DFT (PBEsol) predicts that W substituting for Zr in ScHfZr2N (space group P2/m) (1 in 12) has a substitution energy of 1.46 eV.
r2SCAN+SOC predicts that Sr substituting for Rb in Rb2Cu2ZrS4 (space group P-1) (1 in 6) has a substitution energy of -0.64 eV.
DFT (PBEsol) predicts that a Zn dopant on a Ga site (Zn_Ga) in Nb₃GaC₂ (space group P6₃/mmc) (1 in 8) has a substitution energy of 0.63 eV.
r2SCAN meta-GGA predicts that Mg substituting for Ca in CaYAu2Ga4 (space group Amm2) (1 in 4) has a substitution energy of 1.35 eV.
DFT (PBEsol) gives a Se dopant on a Te site (Se_Te) in Ca₃NTe (space group R3̄m) (1 in 7) a substitution energy of -0.09 eV.
SCAN+rVV10 predicts that a Te dopant on an As site (Te_As) in chalcopyrite CdSnAs₂ (space group I4̄2d) (1 in 20) (remark: doubtful: it includes the strain energy of another functional's geometry) has a substitution energy of 0.15 eV.
PET-OMat-S (machine-learned potential) gives Fe substituting for Ta in Hf2TaS4Se2 (space group P3m1) (1 in 4) (remark: doubtful: it includes the strain energy of another functional's geometry) a substitution energy of 1.69 eV.
r2SCAN meta-GGA gives a Rb dopant on a Ba site (Rb_Ba) in Ba₂Nb₅O₉ (space group P4/mmm) (1 in 4) a substitution energy of 1.87 eV.
PET-MAD-S 1.6 (machine-learned potential) gives a Bi dopant on a Te site (Bi_Te) in Hf₄S₇Te (space group Pm) (1 in 4) (remark: doubtful: it includes the strain energy of another functional's geometry) a substitution energy of 1.79 eV.
DFT (PBEsol) gives a Pb dopant on a Li site (Pb_Li) (site 2 of 2) in Li₃AlGa₂O₆ (space group C2/m) (1 in 12) a substitution energy of 7.51 eV.
r2SCAN meta-GGA predicts that Bi substituting for Cu in CuBS2 (space group I-42d) (1 in 8) has a substitution energy of 6.07 eV.
BEEF-vdW gives a Si dopant on a Sb site (Si_Sb) in FrNa₂SbS₄ (space group I4̄2m) (1 in 4) (remark: doubtful: it includes the strain energy of another functional's geometry) a substitution energy of -0.65 eV.
r2SCAN meta-GGA predicts that a Hf dopant on a Zr site (Hf_Zr) (11-fold site) in Zr₆Bi₂As (space group P31m) (1 in 18) has a substitution energy of 0.48 eV.
MACE-MPA-0 (machine-learned potential) predicts that a Zn dopant on a Mn site (Zn_Mn) (site 2 of 2) in Mn₃CuAl₄ (space group P4/mmm) (1 in 12) has a substitution energy of 0.73 eV.
DFT (PBEsol) gives a Fe dopant on a Pt site (Fe_Pt) in IrPtCuAl (space group F4̄3m) (1 in 8) a substitution energy of 1.37 eV.
MACE-MPA-0 (machine-learned potential) predicts that a Cu dopant on a Fe site (Cu_Fe) (8-fold site) in xifengite (Fe₅Si₃) (1 in 20) has a substitution energy of 0.86 eV.